Computed values

- Sb4Ga3P5As2 (R3m): PW91 enthalpy of formation 0.03 eV atom⁻¹
- MoSSe (P6$_3$mc): PET-MAD-S 1.6 (machine-learned potential) (remark: doubtful: it includes the strain energy of another functional's geometry) enthalpy of formation -0.85 eV atom⁻¹
- ordered Ge$_{0.625}$Si$_{0.375}$ (Pmm2): PBEsol enthalpy of formation 0.01 eV atom⁻¹
- SnGe2 (P6/mmm): PBEsol enthalpy of formation 0.19 eV atom⁻¹
- CoIrRuSi$_6$ (P3m1): optB86b-vdW (remark: doubtful: it includes the strain energy of another functional's geometry) enthalpy of formation -0.36 eV atom⁻¹
- As$_2$BeSi (P-6m2): optB88-vdW enthalpy of formation 0.48 eV atom⁻¹
- GePdPtSi (Pm): PBE (remark: doubtful: it includes the strain energy of another functional's geometry) enthalpy of formation -0.49 eV atom⁻¹
- Hf$_2$S$_8$SnZr (P2/m): PBE+D3(BJ) enthalpy of formation -1.38 eV atom⁻¹
- La2GaScO6 (R-3): PBE (remark: doubtful: it includes the strain energy of another functional's geometry) enthalpy of formation -3.09 eV atom⁻¹
- ordered SnSe$_{0.5}$Te$_{1.5}$ (P3m1): r2SCAN+rVV10 enthalpy of formation -0.08 eV atom⁻¹
- MgO$_3$Ti (I4/mcm): r²SCAN (remark: doubtful: it includes the strain energy of another functional's geometry) enthalpy of formation -3.01 eV atom⁻¹ [expt.: MgO3Ti (R-3): formation enthalpy -1572.6 kJ/mol (298.15 K, solution calorimetry)]
- AlB$_3$P$_4$ (Pmm2): rev-vdW-DF2 enthalpy of formation 0.08 eV atom⁻¹
- AlAs$_3$Y$_2$ (P-6m2): PBE (remark: doubtful: it includes the strain energy of another functional's geometry) enthalpy of formation -0.91 eV atom⁻¹
- CFe$_{11}$LuTi (Imm2): PBE enthalpy of formation -0.11 eV atom⁻¹
- MgZn2O3 (P3m1), P3m1 order with 17% unlike pairs: AM05 (remark: doubtful: it includes the strain energy of another functional's geometry) enthalpy of formation -1.81 eV atom⁻¹
- In4As3N (P-43m): LAK enthalpy of formation -0.24 eV atom⁻¹